Computed values

Within r²SCAN+rVV10, the reaction O-H* + GaMe2(OiPr) → O-GaMe(OiPr)* + CH4 (first ligand exchange) on hydroxylated β-Ga₂O₃(010) with a terminal-OH coverage of 5.8 per nm² and a bridging-OH coverage of 5.8 per nm² (lateral cell area of 1.37 nm²) (remark: a surface atom is also pulled from its site; other bonds change too) is found to have a length of the new Ga-O bond in the product of 2.14 Å.
Within PBEsol, the band of the Si-N stretch of NH2 bonded to Hf and Si (2 modes per cell) at the reacting site after the step N-H* + HfCl4 → N-HfCl3* + HCl on low-cristobalite SiO₂(101) (NH₂ coverage: 4.9 nm⁻²) (A_cell = 1.6 nm²) (remark: such values missed their lab check in r2SCAN+rVV10; one of several forms of this termination; the product may have lower forms) is found to have a harmonic wavenumber (intensity-weighted mean) of 813 cm-1.
An Al atom (in C2H6Al; bonded to 2 C, and to 4 W of the surface) of the adsorbed product of the step AlHMe2 → AlMe2* + H* on bare W(110) surface (adsorbed at an areal density of 0.88/nm²) was studied in PBEsol ΔSCF on r²SCAN+rVV10 geometries (remark: its lab check passed, but had no case like this; its calibration, in a metal, may not carry over; the product may have lower forms), where its core-level Al 2p3/2 binding energy (from the Fermi level, calibrated to one measured line) equals 72.31 eV.
Within ωB97X-D3(BJ), the precursor complex for gas-phase protolysis, Ta(N(CH₃)₂)5 + HCOOH → Ta(N(CH₃)₂)4(HCOO) + HN(CH₃)₂ (spin-zero state) is found to have an entropy at 298 K and 1 bar relative to the separated reactants of -172.2 J/(mol K) and a total Hirshfeld charge on the first reactant's atoms of 0.11 e.
Within PBEsol, grain boundary diffusion of Mn along the Σ5 (310)[001] symmetric tilt grain boundary in fcc Cu (remark: the same calculation in r2SCAN missed its lab check) is found to have an energy of the substitutional Mn above the most stable state of Mn there of 0.00 eV, an energy of the pair of substitutional Mn and a vacancy on Cu sites above the most stable state of Mn there of 0.76 eV and an energy of the Mn interstitial or interstitialcy above the most stable state of Mn there of 0.29 eV.
Within r2SCAN, N on O's site next to interstitial Cu in monoclinic HfO2 (P21/c) (charge +2, on the O site with 3 Hf at 2.04 to 2.14 Å) is found to have a Bader charge of O (one atom 2.9 Å from the defect's centre) of -1.36 e, a Bader charge of O (one atom 3.0 Å from the defect's centre, the lower in value of 2 sorts there) of -1.36 e, a Bader charge of O (one atom 3.0 Å from the defect's centre, the higher in value of 2 sorts there) of -1.29 e, a Bader charge of O (one atom 3.1 Å from the defect's centre) of -1.30 e, a Bader charge of Hf (one atom 3.2 Å from the defect's centre) of 2.61 e and a Bader charge of Hf (one atom 3.7 Å from the defect's centre) of 2.67 e.
aniline adsorbed on fluorinated wurtzite ZnO(0001), with 5.6 bridging F per nm² (coverage 0.92 per nm², intact) was studied in r²SCAN+rVV10 (remark: the slab has an unscreened polarization field; a bond of the surface opens), where its net Bader charge on the adsorbate equals 0.23 e and its vacuum level shift on adsorption equals -0.67 eV.
The carbon-vacancy pair (CAs–VAs) in zincblende gallium(III) arsenide (charge 0, C1 symmetry, local vibrational mode: the 3rd highest of 3, mainly a stretch of Ga-C) was studied in HSE06 at r²SCAN's lattice, where its harmonic wavenumber (64-site cell, one k-point) equals 519 cm-1.
Within r²SCAN+rVV10, perovskite BaTiO₃ with 2 Ba replaced by Y and 2 Ti by Al in a supercell of 8 formula units (stress-free monoclinic Cm structure, one SQS configuration) (remark: not checked against measurements) is found to have a mean bond length of Al of 1.957 Å, a shortest bond of Al of 1.928 Å, an effective coordination number of Al of 5.9, a largest displacement of Al from its ideal site of 0.10 Å and a largest displacement of O from its ideal site of 0.17 Å.
Within r²SCAN+rVV10, Mg substituting for Zn paired with an O vacancy at the 180° domain wall on (213̄0) in wurtzite ZnO (IDB*-type boundary kinked every 2½ cells, advancing by displacement of its kinks, defect in the 0 charge state occupying (0.333, 0.667, 0) and (-0.333, 0.333, 0) of the non-polar parent structure's cell, 89 Å² of wall per defect) (remark: not checked against measurements) is found to have a highest overall climb for the wall to pass the defect (easier direction) of 0.659 eV, a highest overall climb for the wall to pass the defect (harder direction) of 0.659 eV and a barrier for the same area of wall without the defect of 0.491 eV.
adsorbed Al(CH₃CH(CH₂)CH₃)Cl on RuAl(110) with mixed Al/Ru termination was studied in rev-vdW-DF2, where its Al-Cl bond length within the adsorbate equals 2.25 Å.
Within r²SCAN+rVV10, the reaction C2H5* + H* → C2H6(g) (recombinative desorption) at two bonded surface atoms (Ga-C2H5 and P-H) on otherwise clean GaP(110) surface (lateral cell size 1.25 nm²) (remark: not checked against measurements) is found to have a reaction energy (to the separated products) of 0.19 eV, a reaction energy (to the adsorbed products, before desorption) of -0.11 eV and a desorption energy of the gaseous product of 0.30 eV.
A boron interstitial defect (Bᵢ) in ordered In₀.₂₅Al₀.₇₅As (P4̄3m) (alloy with an ordered atomic arrangement) was studied in r²SCAN with HSE06 band edges (remark: a lower state may be missing; a charge may not be stable; such peaks were too low in GaN), where its emission peak if radiative (hole capture at charge 0) equals 1.28 eV.
The reaction O-H* + ZnMe2 → O-ZnMe* + CH4 (first ligand exchange) on hydroxylated α-Al₂O₃(0001) surface with 15.3 nm⁻² of bridging OH (lateral cell size 1.37 nm²) was studied in transition-state theory on HSE06-D3(BJ)//r²SCAN+rVV10 (remark: r2SCAN+rVV10 missed its lab check on barriers), where its log10 of the rate constant of crossing the barrier in s⁻¹ (from the adsorbed state, 300 °C) equals 6.7 and its log10 of the rate constant of crossing the barrier in s⁻¹ (from the adsorbed state, 400 °C) equals 7.7.
Within r2SCAN, an O atom (bonded to 3 In; 3.11 Å from the defect) at interstitial H (charge -1; as H on metal; nearest metals Zn at 1.6 Å, Zn at 2.2 Å, Zn at 2.7 Å, In at 2.8 Å and Zn at 3.0 Å) in amorphous ternary oxide containing indium and zinc in a mole ratio of 2 to 1 (remark: not checked against measurements; a learned potential made the glass; usually not the lowest form at this charge; includes a lasting rearrangement of the glass; without the cell's charged background, about 0.2 eV higher per unit of positive charge; with the core hole its sign may differ) is found to have an initial-state O 1s binding-energy shift (relative to its element's mean in the defect-free film) of -0.37 eV and an initial-state O 1s binding-energy shift (relative to the same atom without the defect) of 0.09 eV.
An O atom (bonded to 2 In and 1 Ga; 3.02 Å from the defect) at an O vacancy (charge +2; the missing O was bonded to 4 In; nearest metals In at 2.3 Å, In at 2.4 Å, In at 2.6 Å, In at 2.7 Å and Ga at 3.3 Å) in a-InGaZnO (In:Ga:Zn = 3:2:1) was studied in HSE06 on r²SCAN geometries (remark: such values missed their lab check; a learned potential made the glass; the structure isn't a minimum in HSE06), where its quadrupole coupling C_Q of ¹⁷O equals 5.39 MHz.